| compound | symmetry | case | theory | remark | result |
|---|---|---|---|---|---|
| Y4CuSeS2 | P2/m | - | MACE-MPA-0 (machine-learned potential) | - | frequency of the lowest Γ-point optical mode (negative values denote imaginary frequencies) 80.08 cm-1 |
| Al4NP2As | Pmm2 | - | PBEsol | - | frequency of the lowest Γ-point optical mode (negative values denote imaginary frequencies) 88.19 cm-1 |
| MnNiPtRh | Pmmm | - | SevenNet-0 (machine-learned potential) | - | frequency of the lowest Γ-point optical mode (negative values denote imaginary frequencies) 92.15 cm-1 |
| C6F8O4 | P-1 | at 6 GPa | CHGNet 0.3.0+D3(BJ) (machine-learned potential) | - | frequency of the lowest Γ-point optical mode (negative values denote imaginary frequencies) 76.10 cm-1 |
| Ga2Pt2ScSr | P-3m1 | - | HSE06 | - | frequency of the lowest Γ-point optical mode (negative values denote imaginary frequencies) 62.26 cm-1 |
| In3N6Sc2Y | P3m1 | - | SevenNet-l3i5 (machine-learned potential) | - | frequency of the lowest Γ-point optical mode (negative values denote imaginary frequencies) 63.61 cm-1 |
| C22F14 | C2/m | at 4 GPa | r²SCAN+D3(BJ) | - | frequency of the lowest Γ-point optical mode (negative values denote imaginary frequencies) 35.55 cm-1 |
| ordered Hf0.5Zr0.5SnAs | P4mm | - | PET-OMAD-S (machine-learned potential) | - | frequency of the lowest Γ-point optical mode (negative values denote imaginary frequencies) 18.58 cm-1 |
| Co2Mn2Ni5 | C2/m | - | MEAM (force field) | - | frequency of the lowest Γ-point optical mode (negative values denote imaginary frequencies) 165.4 cm-1 |
| Co2Fe9Mn | P4/mmm | - | SevenNet-0 (machine-learned potential) | - | frequency of the lowest Γ-point optical mode (negative values denote imaginary frequencies) 29.69 cm-1 |
| K2UO4 | I4/mmm | - | r2SCAN | - | frequency of the lowest Γ-point optical mode (negative values denote imaginary frequencies) 99.75 cm-1; mean clamped-ion dielectric constant 3.562; mean long-wavelength refractive index 1.887; ne − no -0.246 |
| AgAl2Ba2O6 | C2/m | - | SevenNet-l3i5 (machine-learned potential) | - | frequency of the lowest Γ-point optical mode (negative values denote imaginary frequencies) 71.46 cm-1 |
| AsBGaP | R3m | - | PBEsol | - | frequency of the lowest Γ-point optical mode (negative values denote imaginary frequencies) 97.32 cm-1 |
| CrGd2O6 | I-42m | - | CHGNet 0.3.0 (machine-learned potential) | - | frequency of the lowest Γ-point optical mode (negative values denote imaginary frequencies) 59.67 cm-1 |
| Co3FeSc2 | R-3m | - | PBEsol | - | frequency of the lowest Γ-point optical mode (negative values denote imaginary frequencies) 165.9 cm-1 |
| AuRu2Y3 | P4/mmm | - | PET-OMat-S (machine-learned potential) | - | frequency of the lowest Γ-point optical mode (negative values denote imaginary frequencies) 52.34 cm-1 |
| ordered In0.375Al0.625Sb0.875As0.125 | R3m | - | PET-MAD-S 1.6+D3(BJ) (machine-learned potential) | - | frequency of the lowest Γ-point optical mode (negative values denote imaginary frequencies) 20.78 cm-1 |
| BeAg2GeS4 | I-4 | - | PET-OMat-S (machine-learned potential) | - | frequency of the lowest Γ-point optical mode (negative values denote imaginary frequencies) 38.32 cm-1 |
| As2Br2SeTe | Pm | - | rVV10 | - | frequency of the lowest Γ-point optical mode (negative values denote imaginary frequencies) 57.91 cm-1 |
| LaRuSn | P4/nmm | - | HSE06 | - | frequency of the lowest Γ-point optical mode (negative values denote imaginary frequencies) 81.13 cm-1 |
| C2Cl16Si6 | P-1 | at 1.5 GPa | HSE06+D3(BJ) | - | frequency of the lowest Γ-point optical mode (negative values denote imaginary frequencies) 34.62 cm-1 |
| MgN2Ti | P3m1 | - | PBEsol | - | frequency of the lowest Γ-point optical mode (negative values denote imaginary frequencies) 128.7 cm-1 |
| AgAs2La2O | C2/m | - | SevenNet-0 (machine-learned potential) | doubtful: it relaxed to a cell whose proportions differ from the given one's by over 8% | frequency of the lowest Γ-point optical mode (negative values denote imaginary frequencies) 55.51 cm-1 |
| BiCu6Sn | P-6m2 | - | PBEsol | - | frequency of the lowest Γ-point optical mode (negative values denote imaginary frequencies) 72.41 cm-1 |